First-principles data

| formula | system | theory | remark | Δ(2γ_int) per solute atom in the Rice-Wang model, solute in the as-cleaved position (negative = embrittling) [eV] |
|---|---|---|---|---|
| Cl on the Si site at the (131) twin boundary in C54 TiSi2 | one solute atom per 0.73 nm², with a the shortest axis and c the longest | PBEsol | not checked against measurements | -2.35 |
| W substituting for Si at the Σ11 (113)[1-10] symmetric tilt grain boundary in fluorite CoSi2 | one solute atom per 0.94 nm² | PBEsol | not checked against measurements; the fracture surfaces are metastable | 0.66 |